Simulation summary

When the aqueous cleavage of the Si-O bond of Si(OH)2-O in the ring Si(OH)2O(SiH2O)4 (a cluster model of SiO2) by HO2⁻ (keeping its O-O bond) (1 M etchant, 3 more waters treated explicitly, associative channel) is calculated with PBE0-D3(BJ)/SMD//B3LYP-D4 (remark: this method missed its lab check), the ΔG of the reactant complex vs. separated reactants (25 °C) is -20.0 kJ mol⁻¹, the G_rel of the 1st TS (forming Si–O bond, 25 °C, zero at separated reactants) is 24.2 kJ mol⁻¹, the relative Gibbs energy of the intermediate adduct (25 °C, separated reactants taken as zero) is -0.5 kJ mol⁻¹, the G_rel(TS2) at 25 °C (Si–O bond rupture, isolated reactants = 0) is 40.0 kJ mol⁻¹ and the ΔG_PC relative to isolated reactants (T = 25 °C) is -2.0 kJ mol⁻¹.
When a Ga atom (bonded to 4 O; 3.74 Å from the defect) at an O vacancy (charge 0; the missing O was bonded to 1 Ga and 3 Zn; nearest metals Ga at 1.4 Å, Zn at 2.0 Å, Zn at 2.4 Å, Zn at 2.5 Å and Ga at 3.4 Å) in amorphous gallium zinc oxide with an atomic Ga:Zn ratio of 1:2 is calculated with HSE06 on r²SCAN geometries (remark: such values missed their lab check; a learned potential made the glass; includes a lasting rearrangement of the glass), the nuclear quadrupole coupling constant C_Q of ⁷¹Ga is 16.5 MHz.
We ran DFT-r2SCAN on an aluminum vacancy defect next to carbon at the nitrogen position (v_Al–C_N) in wurtzite AlN in #186 (total spin moment of 0 μB in the 0 charge state and 1 μB in the -1 charge state, with a metastable structure in the 0 charge state) (remark: one charge is never the lowest (negative U); the same atoms are lower as another defect; a lower electronic state was found; such energies were too low in their lab check) and found that its E_em^vert (e⁻ capture, initial q = 0) is 4.04 eV, its vertical absorption energy for exciting an electron from the defect at charge -1 to the conduction band is 4.76 eV, its vertical transition energy for radiative hole capture, initial charge state -1 is 0.15 eV and its vertical hole photoionization energy of the defect in charge state 0 is 0.87 eV.
We ran optB88-vdW//rev-vdW-DF2 on the reaction ScCp2Cl(g) + 2 SiH4(g) → ScSi(s) + 2 CpH(g) + SiH3Cl(g) + 3/2 H2(g) (remark: this method missed its lab check, putting depositions too far uphill) and found that its electronic reaction energy ΔE_r is 1.86 eV, its free energy of reaction, ΔG_r, at 200 °C and a partial pressure of 1 bar for each gas is 0.94 eV, its free energy of reaction, ΔG_r, at 300 °C and a partial pressure of 1 bar for each gas is 0.75 eV and its free energy of reaction, ΔG_r, at 400 °C and a partial pressure of 1 bar for each gas is 0.55 eV.
When a Zn atom (bonded to 5 O; to 4 O without the defect; 3.74 Å from the defect) at an O vacancy holding one H (charge +1; as H on metal; the missing O was bonded to 1 Ga and 3 Zn; nearest metals Ga at 1.7 Å, Zn at 2.0 Å, Zn at 2.1 Å, Zn at 2.6 Å and Zn at 3.4 Å) in amorphous In-Ga-Zn oxide (In:Ga:Zn = 1:3:6) is calculated with DFT-r2SCAN (remark: such values missed their lab check; a learned potential made the glass), the ⁶⁷Zn quadrupole coupling C_Q (eQV_zz/h) is 14.0 MHz and the quadrupolar asymmetry is 0.76.
We ran HSE06 on r²SCAN geometries on an O atom (bonded to 3 Ga; 2.37 Å from the defect) at an O vacancy with one H 4.1 Å away (charge +1; as H on metal; the missing O was bonded to 3 Ga; the metals nearest to the vacant site are Ga at 2.2 Å, Ga at 2.6 Å, Ga at 2.9 Å, Ga at 3.1 Å and Ga at 3.1 Å) in amorphous indium gallium oxide with an atomic In:Ga ratio of 1:5 (remark: such values missed their lab check; a learned potential made the glass) and found that its electric quadrupole coupling constant C_Q of the O-17 nucleus is 5.09 MHz.
When one impact of a neutral 35 eV Ar atom on structurally rearranged amorphous Si3N4 surface bearing NH2 and NH groups (normal incidence, aimed at a point 0.1 Å from the middle of the widest gap between the top atoms, trajectory passing 1.87 Å from H 2.1 Å below the top and 0.54 Å from N 3.1 Å below the top, slab at 0 K) is calculated with r²SCAN molecular dynamics (remark: not checked against measurements; the total energy wasn't well conserved; the slab is thin for this impact; one trajectory, not a mean; a learned potential made the glass), the exit energy of the reflected Ar is 2.29 eV and the reflected Ar energy as a percentage of its incident energy is 6.5 %.
We ran r²SCAN on r²SCAN+rVV10 geometries on a free-standing (0001) film of 7 cation layers cut from α (corundum, R-3c) Al2O3 (indexed on a 4.8 × 4.8 × 13.0 Å cell, 2×2 cell, bare, doped with 1 In for Al per 78 Å² cell, dopants in the outermost cation layer) (remark: not checked against measurements) and found that its solution energy (taking up bixbyite In2O3 and giving off corundum) is 0.790 eV per In and its doping-induced shift of the dopant-side vacuum level relative to the far-side vacuum level is -0.51 eV.